Simulation summary

## Hf(NH2)CpCl2 adsorbed on Hf/N-terminated HfN(100)
rev-vdW-DF2 results
longest C-C bond length within the adsorbate: 1.43 Å
longest Hf-Cl bond length within the adsorbate: 2.65 Å
Hf-N bond length within the adsorbate: 2.23 Å